LDA on r2SCAN+rVV10 geometries gives a free-standing (101) film of 2 cation layers cut from tetragonal (P42/nmc) HfO2 (indexed on a 3.6 × 3.6 × 5.2 Å cell, with 4 × (O replaced by 2 F) on each face per 45 Å² cell) (remark: not checked against measurements; the film left that phase as it relaxed, and what it became depends on the search; the phase may yet survive in DFT) an excess energy per surface area (mean of both faces, relative to the crystal and free HF and H2O at 0 K) of -1.174 J/m², an energy relative to the bulk monoclinic (P21/c) phase and free HF and H2O at 0 K of -704.6 meV per cation, an energy change from the bare film (per O replaced by 2 F, taking up HF and giving off H2O, negative if favorable) of -1.805 eV and a magnitude of the difference between its faces' vacuum levels of 0.00 eV.
PBEsol on r2SCAN+rVV10 geometries gives a freestanding (101)-oriented ZrO2 thin film 8 cation layers thick, cut from the ferroelectric orthorhombic Pca2_1 phase (polar c axis, 1×2 supercell, 3 F⁻ adsorbed on the positive surface and as many O replaced by F on the negative surface per 74 Å² cell) (remark: not checked against measurements; includes the effect of the field from its faces' net charge) an excess energy per surface area (mean of both faces, relative to the crystal and free HF and H2O at 0 K) of 0.762 J/m², an energy relative to the bulk monoclinic (P21/c) phase and free HF and H2O at 0 K of 272.8 meV per cation and an energy change from the bare film (per pair of charges put on the faces, taking up HF and giving off H2O, negative if favorable) of -3.153 eV.
r2SCAN on r2SCAN+rVV10 geometries predicts that a freestanding (001)-oriented Hf0.5Zr0.5O2 thin film 6 cation layers thick, cut from the ferroelectric orthorhombic Pca2_1 phase (polar c axis, alternating Hf and Zr planes, 1 HF adsorbed on each surface per 26 Å² cell, surfaces labeled by the as-cut polarization) (remark: not checked against measurements; the film left that phase as it relaxed, and what it became depends on the search) has an excess energy per surface area (mean of both faces, relative to the crystal and free HF at 0 K) of 0.446 J/m² and an energy relative to the bulk monoclinic (P21/c) phase and free HF at 0 K of 177.9 meV per cation.